Computed values

PBE predicts that a neutral vacancy on the B sublattice in Al2BP3 (space group I-4m2) (30-atom supercell) (remark: doubtful) has a net magnetic moment of the simulation cell (spin only) of 0.000 μB and a maximum local spin moment of 0.000 μB.
PBE predicts that the (010) surface of Ge2N2O (space group Cmc21) (11.7 Å film) has a nearest-neighbor distance averaged over all atoms of 1.791 Å, a separation of the film's two opposite outermost atomic planes of 10.35 Å and a minimum nearest-neighbour distance of 1.733 Å.
LDA predicts that the (11-20) surface plane of InGaPAs (space group R3m) (t_film = 8.3 Å) (remark: doubtful: it includes the strain energy of another functional's geometry) has a specific surface energy of 0.78 J/m^2.
PBE predicts that the (110) surface plane of Ni2Cu3 (space group I4/mmm) (t_film = 5.3 Å) (remark: doubtful: it includes the strain energy of another functional's geometry) has a specific surface energy of 2.14 J/m^2.
PBEsol predicts that substitutional H on the C site (next to 4 Nb and 2 Ta) in ordered Ta0.25Nb0.75C (space group C2/m) (25% H doping) has an a-axis lattice constant of 10.34 Å, a lattice parameter b of 3.137 Å, a c of 5.400 Å, a mean dopant–neighbour distance over the 6 closest atoms of 2.244 Å and a change in cell volume per atom of -2.044 %.
r²SCAN gives a neutral vacancy on the N sublattice (next to 2 In, 1 Sc and 3 Y) in Y2ScInN4 (space group I-4m2) (32-atom supercell) a mean outward NN displacement Δr around the defect of 0.030 Å and a maximum host-atom displacement of 0.137 Å.
r²SCAN gives the (0001) surface plane of InC (space group P63/mmc) (t_film = 5.0 Å) a work function of 4.46 eV.
r²SCAN gives a sheet of Ge2BiSb3Te8 (space group Pm) (1 layer) (remark: doubtful) a valence band maximum below the vacuum level of 4.64 eV.
LDA gives Zn substituting for Ga in GaAlN2 (space group P3m1) (1 in 9) an a-axis lattice constant of 3.120 Å, a c of 5.084 Å, a mean dopant–neighbour distance over the 4 closest atoms of 1.981 Å and a change in cell volume per atom of 0.210 %.
r2SCAN+D3(BJ) gives a 2D sheet of ordered In0.5Ga0.5Se (space group R3m) (thickness 1 layer) a theoretical direct gap Eg,dir of 2.106 eV.
LDA gives a neutral Sn self-interstitial in 2H-SnS2 (space group P-3m1) (27-atom supercell) a theoretical energy gap between occupied and unoccupied states of 0.000 eV.
SevenNet-l3i5+D3(BJ) (machine-learned potential) gives Si2Se3S (space group C2) a heat of formation of -0.50 eV/atom.
Experiment gives SiC (hexagonal, P63mc) a mean surface energy of 3 J/m². PBE+rVV10L predicts that the (10-10) surface plane of SiC (space group P63/mmc) (t_film = 7.4 Å) (remark: doubtful: it includes the strain energy of another functional's geometry) has a specific surface energy of 3.31 J/m^2.
PBE gives Bi substituting for Pt in CdPtF6 (space group R-3) (1 in 4) an a-axis lattice constant of 5.382 Å, a c of 14.94 Å, a mean dopant–neighbour distance over the 6 closest atoms of 2.165 Å and a change in cell volume per atom of 4.910 %.
PBEsol gives substitutional Pt on the Ni site in B2 NiMn (space group Pm-3m) (1 of 16 replaced) an energy of substitution of -0.39 eV.
rev-vdW-DF2 gives a neutral Ti-on-Au antisite in β-Ti3Au (space group Pm-3n) (32-atom supercell) a density of states within about 0.4 eV of the Fermi energy of 1.251 states/eV per atom.